Calculated properties

When Fe2Ir2Pd3 [R3m, rhombohedral] (in the Fe2Co2Pd3 lattice) is calculated with PBEsol+DMFT, the maximum PM-phase persistent d-shell moment is 2.103 μ_B and the largest instantaneous d-electron local moment is 2.547 μ_B.

When C28H24N2O4Se4 [P-1, triclinic] is calculated with AK13 (remark: doubtful), the directionally averaged hole effective mass (harmonic mean) is 7.484 m_0.

When Ba2HfBiO6 [P-1, triclinic] (ε_biax = -2.4% in the (010) plane) is calculated with MACE-MPA-0 (machine-learned potential) (remark: doubtful), the elastic strain energy is 13.06 meV atom⁻¹ and the average in-plane normal stress (+ tensile, − compressive) is -5.581 GPa.

We ran HSE06 on V2Mn3CoSi2 [R3m, rhombohedral] (remark: doubtful) and found that its computed band gap Eg is 0.70 eV.

We ran v2-sregTM on CeSi2 [I41/amd] and found that its DOS near EF (about ±0.2 eV) is 1.503 states/eV per atom.

When Mn3Ni5 [Cmmm] (+2% uniaxial strain along [010], other dimensions held) is calculated with PET-OMat-S (machine-learned potential), the elastic strain energy is 2.997 meV atom⁻¹ and the axial stress under uniaxial loading (tensile positive) is 4.101 GPa.

When Pd2Cu3Ni2 [R3m, rhombohedral] is calculated with EAM (force field), the bulk modulus K is 136 GPa.

We ran PBEsol on BaCaCo2Si2 [P4mm, tetragonal] and found that its atomic volume is 21.6 Å³/atom.

We ran r²SCAN on InSbS4 [P-1] and found that its computed band gap Eg is 0.00 eV.

When Mn3Cu3Se8 [R-3m, rhombohedral] (moments aligned ↑↑↓) is calculated with TASK, the maximum spin magnetic moment on a single atom is 3.679 μ_B.

We ran PET-OMat-S (machine-learned potential) on IrNi5 [C2/m, monoclinic] (uniaxial strain ε = -1.6% along [001]) and found that its elastic strain energy is 2.663 meV atom⁻¹ and its axial stress under uniaxial loading (tensile positive) is -4.736 GPa.

We ran BEEF-vdW on Hf3ZrIn2C2 [P-3m1, trigonal] (P-3m1 configuration, 17% heteroatomic pairs) and found that its DOS near EF (about ±0.4 eV) is 0.306 states/eV per atom.

We ran r2SCAN+rVV10 on Hf2SnV2Te10 [P-3m1, trigonal] and found that its net magnetic moment μ is 0.19 μB per atom.

We ran PBEsol on MgZn3O4 [Pm, monoclinic] (uniaxial strain ε = +0.75% along [001]) and found that its lattice parameter a is 5.181 Å, its unit-cell parameter b is 3.246 Å, its lattice parameter c is 5.651 Å, its volumetric mass density is 4.969 g/cm3, its ⟨dNN⟩ is 1.972 Å and its d_min(O–first shell) is 1.962 Å.

When Sc3S2 [R-3m, rhombohedral] (ε_biax = -1.5% in the (10-10) plane) is calculated with LDA, the computed band gap Eg is 0.00 eV.

When Mn5Ni [Pmmm, orthorhombic] is calculated with SevenNet-l3i5 (machine-learned potential) (remark: without LO-TO splitting), the maximum zone-center phonon frequency (no LO-TO splitting) is 374 cm^-1.